reactant complex of the gas-phase ligand exchange Cu(iPr-amd) + SiH2I2 → CuI + SiH2IN(C(CH3)(NCH(CH3)2))(CH(CH3)2), singlet; iPr-amd: N,N'-diisopropylacetamidinate
functional: ωB97X-D3(BJ)
copper–nitrogen distance for the bond that the reaction cleaves: 1.99 Å
MBO of the Cu–N bond that breaks in the reaction: 1.06
silicon–iodine distance for the bond that the reaction cleaves: 2.41 Å
MBO of the Si–I bond that breaks in the reaction: 1.16
Cu–I distance (bond formed in the reaction): 3.36 Å
Mayer bond order of the Cu–I bond formed in the reaction: 0.07